Computed values

## monoclinic Cu2CrGaO4 (space group C2/m, monoclinic), Ni incorporated on the Cu sublattice, 1 in every 8 substituted
r²SCAN+rVV10 results
remark: doubtful: it includes the strain energy of another functional's geometry
ΔE_sub: 0.6 eV

## monoclinic ZnC4H2O4 (space group C2/c, monoclinic), P incorporated on the C sublattice (next to 1 H), 1 in every 16 substituted
DFT (r2SCAN) results
remark: doubtful: it includes the strain energy of another functional's geometry
ΔE_sub: 1.1 eV

## Cu3PSe4 (space group Pmn21), Fe substituting for Cu (site 2 of 2), 1 in 12
DFT (LDA) results
remark: doubtful: it includes the strain energy of another functional's geometry
ΔE_sub: 0.8 eV

## keithconnite (Pd20Te7), I incorporated on the Te sublattice (12-fold site), 1 in every 14 substituted
DFT-PBEsol results
ΔE_sub: 1.1 eV

## orthorhombic SrMgZn2F8 (space group Cmmm, orthorhombic), Ga incorporated on the Zn sublattice, 1 in every 8 substituted
DFT (r2SCAN) results
remark: doubtful: a missing or small moment may come from starting with too little spin, or none
ΔE_sub: 1.6 eV

## hexagonal Au13In3 (space group P-6m2, hexagonal), Mg incorporated on the In sublattice (site 1 of 2), 1 in every 6 substituted
MS-PBEl results
remark: doubtful: it includes the strain energy of another functional's geometry
ΔE_sub: -1.2 eV

## MgB7 (space group Imma), Zn substituting for B (site 1 of 5), 1 in 28
DFT-PBEsol results
ΔE_sub: 3.7 eV

## rhombohedral YScSe2 (space group R-3m, rhombohedral), S incorporated on the Se sublattice, 1 in every 14 substituted
PET-OMat-S (machine-learned potential) results
ΔE_sub: -0.7 eV